Calculated properties

Crystal; Case; Method; Result
gaseous IrI(CO)3⁻; doublet, anion of: tricarbonyliodoiridium; ωB97X-D3(BJ); highest Hirshfeld spin population on one carbonyl ligand 0.20
gaseous Mo(CO)3(PF3)⁺; doublet, cation of: tricarbonyl(trifluorophosphine)molybdenum; ωB97X-D3(BJ); "highest Hirshfeld spin population on one carbonyl ligand 0.10; Hirshfeld spin population on the trifluorophosphine ligand 0.07"
gaseous Ru(CO)2(CNMe)⁻; doublet, anion of: dicarbonyl(methyl isocyanide)ruthenium; ωB97X-D3(BJ); "highest Hirshfeld spin population on one carbonyl ligand 0.16; Hirshfeld spin population on the methyl isocyanide ligand 0.10"
gaseous Mo(CO)5(PMe3)⁺; doublet, cation of: pentacarbonyl(trimethylphosphine)molybdenum; ωB97X-D3(BJ); "highest Hirshfeld spin population on one carbonyl ligand 0.10; Hirshfeld spin population on the trimethylphosphine ligand 0.04"